DFT results

When rhombohedral In3Ga2P2As3 (R3m) (+1% biaxial strain in the (0001) plane, other dimensions held) is calculated with r²SCAN, the mean distance to the nearest neighbour is 2.511 Å and the longest distance from Ga to its first shell of neighbours is 2.530 Å.
When trigonal TaNbSeSTe2 (P3m1) (at 4 GPa) is calculated with r²SCAN+D3(BJ), the density of states within about 0.4 eV of the Fermi level is 0.707 states/eV per atom.
We ran PBE+U on MgCd2Zn3Se6 (P31m) (+2.4% uniaxial strain along [1-100]) and found that its computed band gap is 1.37 eV.
We ran RPBE on Sr2NiMoO6 (Fm-3m) and found that its net moment is 0.20 μB per atom.